Computed values

4H-cadmium iodide (P63mc) | r²SCAN+D4 | average electron effective mass 0.47 m_e
tungsten trioxide (Pm-3m), neutral H_i center, 32-atom cell, W-rich | r2SCAN (remark: doubtful) | defect formation energy 2.34 eV
RbLaCl4 (R-3m), (11-20) surface, 7.6 Å film | PBE+D3(BJ) | computed E_g 3.79 eV
Hf2Zr2N3 (R3m) | PET-MAD-S 1.6 (machine-learned potential) | lowest q = 0 optical phonon frequency ν_opt (minus sign if imaginary) 57.89 cm^-1
Hf2Ti2NbN5 (R3m), Zr_Hf center (site 1 of 2), 25% Zr | PBEsol | density of states N(E) averaged over approximately E_F ± 0.4 eV 0.370 states/eV per atom
MgCdTe2 (P3m1), (11-20) surface plane, 4.6 Å film | PBE0@PBE | ionization potential (IP) 6.65 eV
WTa2 (Fmmm), (010) surface, 4.6 Å film | PBEsol | work function Φ 4.75 eV
indium sulfide (R-3c), (0001) surface plane, 8.8 Å film | PET-OMat-S (machine-learned potential) | E_surf 0.02 J m-2
Sn3S5Se (P3m1) | PBE+D3(BJ) | a 3.697 Å | c-axis length 17.61 Å
BiSbSe2Te (R3m), nanosheet, 1 layer | PBEsol (remark: doubtful: it includes the strain energy of another functional's geometry) | heat of formation -0.21 eV per atom
Sc2Ta2GaAs (F222), neutral Sc_Ga center, 36-atom cell | PBE | density of states N(E) averaged over approximately E_F ± 0.4 eV 0.534 states/eV per atom
Cd4Ca4AsP3Cl4 (P-6m2) | PET-OMat-S+D3(BJ) (machine-learned potential) | heat of formation -1.12 eV per atom
Li2Pd3SN8 (R-3m) | r2SCAN | density of states N(E) averaged over approximately E_F ± 0.4 eV 0.554 states/eV per atom
Re3WS4Se4 (P-6m2) | PBE+D3(BJ) | density of states N(E) averaged over approximately E_F ± 0.4 eV 0.575 states/eV per atom | near-E_F spin polarization 3.29 % | largest atomic spin magnetic moment 0.183 μB
MnBi2Te4 (R-3m), sheet, 1 layer | optB88-vdW | largest atomic spin magnetic moment 4.423 μB
FeCo4Pd (Cm) | PBEsol | mean atomic volume 11.3 Å³/atom
Sn2Si3CGe4 (Cm), (010) surface, 3.9 Å film | r²SCAN+D3(BJ) | ionization potential (IP) 5.12 eV
silicon nitride, (0001)-oriented film, about 7 Å thick, with P for the outermost N | LDA | average nearest-neighbor distance 1.705 Å | vertical distance between the top and bottom atoms 8.073 Å | shortest interatomic distance between a substituted site and the remainder of the film 2.249 Å
Cu2Al3 (Immm), neutral Cu vacancy, 35-atom cell | PBEsol | density of states N(E) averaged over approximately E_F ± 0.4 eV 0.356 states/eV per atom
SnGe2N4 (P21/m), neutral V_Sn center, 28-atom cell, from the pure elements | PBE+D3 (remark: doubtful: it includes the strain energy of another functional's geometry) | defect formation energy 6.60 eV
PdInSn (P3m1) | PBE | a 3.430 Å | c-axis length 6.510 Å
Cd2P3Cl (C2/c), (001) surface plane, 15.1 Å film | PBEsol | work function Φ 5.09 eV
Sn3Ge3N8 (Pm) | LDA | a 8.334 Å | lattice parameter b 3.228 Å | c-axis length 8.391 Å
HfPtSi (Pnma), neutral H_i center, 24-atom cell, from the pure elements | PBEsol | defect formation energy 0.23 eV